Computed values

Formula; System; Method; Remark; O 1s core-level binding energy (CLBE, from the surface's pre-adsorption vacuum level, aligned to one measured peak) [eV]; Binding energy offset of the oxygen 1s photoemission peak from the substrate's own peak [eV]; Initial-state component of the O 1s binding energy shift with respect to the substrate line [eV]; O 1s final-state shift vs. the substrate line [eV]
a-SiO2 with OH coverage of 4.1 nm⁻²; "O atom (in a molecule with no bond to the surface; bonded to C and Si; accepting an H bond from O) of intact adsorbed (3-aminopropyl)triethoxysilane, coverage = 0.69/nm2"; r2SCAN ΔSCF on r2SCAN+rVV10 geometries; "its lab check passed, but had no case like this; one small patch, and a learned potential made the glass; the surface is metastable, as it has a lower form"; 538.32; 0.12; 0.24; -0.12